Simulation summary

PBEsol run on O at the Mo(110)/TiN(111) coincidence interface with N-terminated TiN, one solute per 0.98 nm² of interface, lattice-matched at 14:13 surface cells with a 0.8° twist, mismatch strain of 0.2% and -2.7% taken up by TiN (remark: the same calculation in r2SCAN missed its lab check; an idealized interface, with no sites tried inside the TiN; the fracture surfaces are metastable) finished: Rice-Wang change in the work of separation per solute atom (negative if embrittling) (solute on the TiN fracture surface) = 2.10 eV
transition-state theory on rev-vdW-DF2//r2SCAN+rVV10 run on amorphous SiO₂ surface with an OH density of 4.1 nm⁻², reaction O-H* + GeH4 → O-GeH3* + H2, 1.45 nm² slab cell, gas phase at 10 Pa (remark: this method missed its lab check on sticking probabilities; one patch of a glass that a learned potential made; the adsorbed and transition states count from slightly different forms of the surface; the slab has a lower form) finished: log10 of the net rate per site in s⁻¹, ignoring competing reactions (150 °C) = -14.6, log10 of the net rate per site in s⁻¹, ignoring competing reactions (250 °C) = -11.6, log10 of the net rate per site in s⁻¹, ignoring competing reactions (350 °C) = -9.5, log10 of the net rate per site in s⁻¹, ignoring competing reactions (450 °C) = -8.0
PBE0-D3(BJ)//ωB97X-D3(BJ) run on gas-phase reaction Hf(CH3O)3Cp + cyclo[NHSiH2NHSiH2] → Hf(NHSiH2NHSiH2(cyclo[CHCHCHCHCH]))(CH3O)3, second reactant: a molecular model of a silazane ring of two Si; surface modeled: silicon nitride (remark: not checked against measurements; the new group bends back onto the metal, which a surface may not allow; a structure keeps a stray imaginary mode) finished: reaction enthalpy at 298 K = -27.5 kJ/mol
PBE0-D3(BJ)/SMD//B3LYP-D4 with no outer waters run on the aqueous conversion of [Bi(C2H6O7P2)(H2O)6]⁺ (dodecahedral, singlet, ligand bound by 2 phosphoryl O, protonated at alcohol O and phosphoryl O ×2) to [Bi(C2H6O7P2)(H2O)5]⁺ (pentagonal bipyramidal, singlet, ligand bound by 2 phosphoryl O, protonated at alcohol O and phosphoryl O ×2), balanced by liquid water; ligand, in any protonation state: 1-hydroxyethane-1,1-diphosphonate (remark: not checked against measurements) finished: standard Gibbs energy change at 25 °C = -11.7 kJ/mol